## KBaN in #216
HSE06 results
computed E_gap: 1.27 eV

## Sr2GeP4 in #122
HSE06 results
computed E_gap: 1.30 eV